{"compound": "Ba2AgO3", "space_group": "Immm", "method": "DFT-r2SCAN", "density [g/cm³]": 6.55, "energy above competing phases [meV/atom]": -44, "cohesive energy [eV/atom]": 4.62}
{"compound": "RbNaPbO3", "space_group": "Cmcm", "method": "r2SCAN+rVV10", "density [g/cm³]": 5.80, "energy above competing phases [meV/atom]": 49, "cohesive energy [eV/atom]": 3.67}
{"compound": "YSb3S6", "space_group": "P21/m", "method": "r2SCAN+rVV10", "density [g/cm³]": 4.55, "energy above competing phases [meV/atom]": 46, "cohesive energy [eV/atom]": 3.92}
{"compound": "In2TeSe", "space_group": "P-6m2", "method": "r2SCAN+rVV10", "density [g/cm³]": 5.58, "energy above competing phases [meV/atom]": 19, "cohesive energy [eV/atom]": 3.15}
{"compound": "K2Pb2O3", "space_group": "I213", "method": "r2SCAN+rVV10", "density [g/cm³]": 6.17, "energy above competing phases [meV/atom]": -56, "cohesive energy [eV/atom]": 3.82, "measured": "density 5.98 g/cm³ (cubic)"}
{"compound": "hexagonal dinickel silicide", "method": "DFT-r2SCAN", "density [g/cm³]": 7.56, "energy above competing phases [meV/atom]": 50, "cohesive energy [eV/atom]": 5.14, "states at Fermi level [per eV per atom]": 0.56, "measured": "density 7.88 g/cm³ (θ, hexagonal, X-ray)"}
{"compound": "Cu4MnSe4", "space_group": "I-42m", "method": "DFT-r2SCAN", "density [g/cm³]": 5.95, "energy above competing phases [meV/atom]": 22, "cohesive energy [eV/atom]": 3.56, "states at Fermi level [per eV per atom]": 0.47}
{"compound": "NbNiB3", "space_group": "Cmcm", "method": "DFT-r2SCAN", "density [g/cm³]": 6.93, "energy above competing phases [meV/atom]": 41, "cohesive energy [eV/atom]": 6.45, "states at Fermi level [per eV per atom]": 0.55}